First-principles data

Within PBE, gamma-TiCu (-1.6% uniaxial strain along [100]) is found to have a mean density of states in a window of roughly ±0.2 eV centred on E_F of 0.623 states/eV per atom, an average Fermi velocity of 3.820 10⁵ m/s, a strain energy per atom of 1.455 meV/atom and a uniaxial stress (tension positive) of -1.660 GPa.

ZrTi2N3 [P-3m1] (-1.5% biaxial strain in the (0001) plane) was studied in PBEsol, where its mean density of states in a window of roughly ±0.2 eV centred on E_F equals 0.354 states/eV per atom, its strain energy per atom equals 7.461 meV/atom and its half-trace of the in-plane stress tensor (compression negative) equals -7.729 GPa.

Within PW91, TiTa2Si6 [C222] (-3% uniaxial strain along [010], other dimensions held) is found to have a mean density of states in a window of roughly ±0.2 eV centred on E_F of 0.233 states/eV per atom.

Within r2SCAN, A15 Nb3Ir (remark: doubtful: the k-mesh, or the interpolation on it, may be too coarse) is found to have a mean density of states in a window of roughly ±0.2 eV centred on E_F of 0.569 states/eV per atom.

CoTi2P2Cl2 [Cm] was studied in vdW-DF-cx+U, where its mean density of states in a window of roughly ±0.2 eV centred on E_F equals 0.717 states/eV per atom.

ordered Zr0.25Ti0.75Si [Pm] was studied in LDA (VWN), where its mean density of states in a window of roughly ±0.2 eV centred on E_F equals 0.318 states/eV per atom.

Within PBEsol, W3ZrN4 [P3m1] is found to have a mean density of states in a window of roughly ±0.2 eV centred on E_F of 0.602 states/eV per atom.

Within PBEsol, WPt3 [I4/mmm] is found to have a mean density of states in a window of roughly ±0.2 eV centred on E_F of 0.718 states/eV per atom and an average Fermi velocity of 4.118 10⁵ m/s.